amorphous Ga-Zn oxide (Ga:Zn = 1:1), Zn atom (bonded to 4 O at 1.95 to 2.06 Å), defect-free, quenched sample 6
functional: r2SCAN with semicore states
remark: such values missed their lab check; a learned potential made the glass
⁶⁷Zn C_Q: 7.9 MHz

gaseous W(C12H21N2)2(NtBu)O (C12H21N2 has SMILES Cc1c(C(C)(C)C)n[n-]c1C(C)(C)C), from the crystal with space group P-1, Z = 4 per primitive cell, hypothetical packing taken from the Mo analogue
functional: rev-vdW-DF2
dipole moment magnitude: 3.38 D
mean distance between bonded tungsten and oxygen atoms: 1.741 Å
mean distance between bonded tungsten and nitrogen atoms: 2.078 Å

the reaction CH2NH* → CHNH* + H* on Al-terminated D023-ZrAl3(110)
functional: harmonic transition-state theory on optB88-vdW//rev-vdW-DF2
remark: the same calculation in rev-vdW-DF2 missed its lab check on barriers
200 °C forward rate constant, log10(k/s⁻¹): 5.7
300 °C forward rate constant, log10(k/s⁻¹): 7.0
400 °C forward rate constant, log10(k/s⁻¹): 7.9
log10 of the reverse rate constant in s⁻¹ at 300 °C, per site at unit coverages: 6.6
log10 γ at 300 °C, γ = reaction probability per gas-surface collision: 0.0

threefold-coordinated In atom (two P neighbors, one O neighbor, one dangling bond) near the HfO₂/In-terminated InP(001) interface, 0.9 Å into the InP from interface 2, the lower cation-terminated (001) face of InP against HfO2, total charge 0, reaction: In-H → bare In + H in a nearby bond
functional: r2SCAN + transition-state theory with a kT/h prefactor
remark: one path at one site in one model; the bonds that change differ from those named; not checked against measurements
log10 of the zero-point-energy-corrected forward reaction frequency in Hz (s⁻¹) at 125 °C: -8.8
log10 of the zero-point-energy-corrected forward reaction frequency in Hz (s⁻¹) at 400 °C: 0.3

an O vacancy with added N near the interface of Al2SiO5 on GaN(0001), 0.8 Å into the amorphous Al2SiO5 from interface 1, the Ga face, (0001), of GaN against Al2SiO5
functional: HSE06
remark: one site in one model; this method missed its lab check
Fermi level position above the GaN VBM where the stable charge state changes between +2 and 0: 1.26 eV
Fermi level position above the GaN VBM where the stable charge state changes between 0 and -1: 2.15 eV

gaseous TaCl2Br2, name: dibromodichlorotantalum
functional: binary-encounter-Bethe (BEB) theory on G0W0 levels//ωB97X-D3(BJ)
remark: not checked against measurements
peak electron-impact total ionization cross section (TICS): 19.9 Å²
electron energy at which the ionization cross section peaks: 64 eV

crystalline BAs (F-43m) containing 3.12 Te_As impurities per hundred As sites (1.1×10²¹ cm⁻³), neutral dopants arranged periodically, fixed undoped r2SCAN cell, without spin-orbit interaction
functional: TASK on r2SCAN geometries
remark: the same calculation in HSE06 missed its lab check
optical effective mass of the undoped host in the rigid-band approximation at the same electron concentration: 0.347 mₑ
unscreened free-carrier plasma energy from rigid filling of the undoped host's conduction bands to the same electron concentration: 2.13 eV

GeH₄ over chlorinated rutile TiO₂(110) bearing Cl at 2.6 nm⁻² in terminal and 2.6 nm⁻² in bridging sites, molecular adsorption, coverage 0.87 nm⁻²
functional: rev-vdW-DF2//r2SCAN+rVV10
remark: not checked against measurements; depends on the slab's thickness; at best metastable, as a reacted form is lower in r2SCAN+rVV10
E_slab+ads − E_slab − E_ads,free: -0.48 eV

(Ba, Hf) co-substituted perovskite SrTiO₃ (2 Ba on Sr sites and 2 Hf on Ti sites per 8 formula units), one quasi-random supercell, relaxed to zero stress, SG Cc
functional: HSE06 on r2SCAN+rVV10 geometries
remark: not checked against measurements
calculated band gap: 3.87 eV

elementary step MoF₅* + H* → MoF₄* + HF* on β-Mo₂N(001) with mixed Mo/N termination
functional: r2SCAN+rVV10//rev-vdW-DF2
remark: this method puts whole depositions too far uphill; may include the slab's own magnetism
reaction energy with each species adsorbed separately: 1.20 eV

RC for the gas-phase protolysis AlH(CH₃)₂ + CH₃C(O)OH → AlH(CH₃C(O)O)(CH₃) + CH₄, in the singlet electronic state
functional: PBE0-D3(BJ)//ωB97X-D3(BJ)
remark: not checked against measurements
ΔH(298 K) relative to separated reactants: -94.4 kJ/mol

fourth transition state in the aqueous cleavage of the Si-N bond of SiF3-N(SiH3)2 (a cluster model of silicon nitride) by F⁻, 4 further explicit waters, etchant at 1 mol/L, associative path; at this point: Si-N breaks
functional: ωB97M-V/SMD//B3LYP-D4
Wiberg bond order (WBO) of the silicon–nitrogen bond to the leaving group: 0.11
charge of the central Si in Knizia's intrinsic atomic orbital scheme: 2.01 e
partial charge on the leaving nitrogen from intrinsic atomic orbital analysis: -1.15 e

(0001) Al₀.₂₅Ga₀.₇₅N capped with Al₂O₃, Al atom (bonded to 4 N at 1.89 to 1.92 Å; 3.7 Å from the defect's centre; 4.1 Å into the Al0.25Ga0.75N from the interface at the N face (000-1) of Al0.25Ga0.75N) at interstitial H (charge +1; 5.4 Å into the Al0.25Ga0.75N from the interface at the N face (000-1) of Al0.25Ga0.75N) in a stack
functional: HSE06 ΔSCF
remark: atoms' shifts narrowly missed their lab check; one small model of the interface; the glass has partly ordered; the frozen core made Al's shifts 12% off in test molecules
Al 2p core-level shift relative to the mean binding energy inside defect-free Al₀.₂₅Ga₀.₇₅N: 0.45 eV

a-InGaZnO₄ (cooling rate 270 K/ps), O atom (neighbours Ga at 1.89 Å (which has 4 O), Ga at 1.97 Å (4 O), In at 2.16 Å (4 O); 2.27 Å from the defect) at an O vacancy (charge +2; the missing O was bonded to 2 In and 1 Ga; nearest metals Ga at 2.1 Å, In at 2.4 Å, In at 2.8 Å, Ga at 3.5 Å and In at 3.8 Å), broadened by 1 eV, energy scale aligned to the experimental peak of ZnO
functional: r2SCAN with half a core hole
remark: not checked against measurements; a learned potential made the glass; includes a lasting rearrangement of the glass
O K-edge XAS peak cross-section (1st of 3 peaks): 1.13 Mb
X-ray absorption cross-section σ at the 2nd of 3 O K-edge peaks: 0.70 Mb
σ_abs at the 3rd of 3 O K-edge peaks: 0.59 Mb

Mo substituting for Al at the (211) twin boundary in θ-CuAl2, substituting for Al 0.8 Å from the boundary plane, one solute atom per 0.74 nm²
functional: r²SCAN
remark: not checked against measurements
energy change on moving the solute from a substitutional site in bulk CuAl₂ to the segregation site: -0.44 eV

O interstitial near the interfaces of a HfO₂/SiO₂/Si(110) gate stack, Δz = 0.4 Å into Si from interface 1 (top (110) face, Si against SiO₂), 2 Si bonded in the 0 state, 2 Si in the -2 state
functional: TASK
remark: one site in one model; one charge is only metastable; its depth differs with its charge; the same calculation in HSE06 missed its lab check
defect level (0/-2) above EV of silicon: 1.80 eV

rutile TiO₂ with 1 Ti replaced by Ga and 1 by V in a supercell of 16 formula units, energetically most favorable arrangement found, stress-free monoclinic cell (Cm), referred to ideal rutile axes with a ≤ b
functional: r2SCAN+rVV10
remark: not checked against measurements; the cell is polar, so this may be a frozen ferroelectric's response; undoped rutile TiO2 comes out much too soft; includes local shifts around the defects
ionic polarization P_ion (nominal charges): 8.3 μC cm⁻²

AlAu (P2₁/m), N at a vacancy of Au near Au on Al's site, replacing one 2e Al atom whose nearest neighbor is Au at 2.61 Å, cell with β = 92°
functional: r²SCAN
remark: not checked against measurements; may depend on the cell's size
formation energy relative to that of interstitial N next to a vacancy of Al, vacancy on the 2e Al site whose nearest neighbor is Au at 2.61 Å: -1.10 eV

a single Sb adatom at a B step (with a triangular microfacet) of Au(111)
functional: transition-state theory on r2SCAN+rVV10
remark: this method missed its lab check on barriers; the prefactor is assumed, and may be tenfold off
interlayer mass-transport rate per path, exchange mechanism, downward, at 25 °C: 4.1e+08 s⁻¹
interlayer mass-transport rate per path, exchange mechanism, downward, at 100 °C: 2.4e+09 s⁻¹
interlayer mass-transport rate per path, exchange mechanism, downward, at 250 °C: 1.8e+10 s⁻¹
interlayer mass-transport rate per path, exchange mechanism, downward, at 400 °C: 5.3e+10 s⁻¹

Si(100)-(2×1), with one OH and one H on each dimer, and every OH on the same side of the row, N atom (in C12H31MoN4; bonded to H, 2 C and Mo; donating an H bond to O) of reacted Mo(NtBu)2(NMe2)2 (turned into C12H31MoN4 (with H from the slab, on O)), coverage 0.42 per nm²
functional: r2SCAN ΔSCF on r2SCAN+rVV10 geometries
remark: its lab check passed, but had no case like this; the surface is metastable, as it has a lower form; other products may be lower
N 1s core ionization energy (relative to the vacuum level of the surface with no adsorbate, calibrated using one experimental peak): 404.39 eV

gas-phase ion-pair formation e⁻ + Ti(tBu)(OMe)3 → Ti(tBu)(OMe)2⁺ + OCH3⁻ + e⁻
functional: r2SCAN-D4//ωB97X-D3(BJ)
remark: not checked against measurements
Eth (thermochemical, 0 K): 8.85 eV

Pb2ZrTiO6 (R3m), Cr on Pb's site, on the 3a site with 9 O neighbours at a mean 2.77 Å
functional: r2SCAN with HSE06 band edges
remark: a lower state may be missing; such peaks were too low in GaN; this method missed its lab check on levels
free-to-bound emission peak (radiative hole capture, initial q = 0): 0.87 eV

wurtzite ZnO (P63mc), S on O's site next to a vacancy of Zn, charge +1, spin 1/2, about C1 symmetry, nucleus: Zn with 3 O at 1.95 to 1.96 Å and 1 S at 2.42 Å, 2.42 Å from the atom with the most spin
functional: r2SCAN on HSE06 geometries
remark: the isotropic part lacks core polarization
a_iso(⁶⁷Zn): -11.1 MHz
⁶⁷Zn anisotropic hyperfine constant b (A∥ = a + 2b): 1.01 MHz

o-HfO₂ (Pca2₁), F-Mg pair (F(O)–Mg(Hf)), charge 0, spin 1/2, on the O site with 3 Hf at a mean 2.10 Å, about C1 symmetry, nucleus: Hf with 7 O at 2.02 to 2.24 Å, 2.24 Å from the atom with the most spin
functional: HSE06
remark: this charge is never the stable one; the electron may be partly the host's own
atomic spin population (Voronoi partitioning): -0.010 electrons
p-projected spin magnetization within the atom's PAW sphere: -0.001 electrons
d-projected spin magnetization within the atom's PAW sphere: -0.010 electrons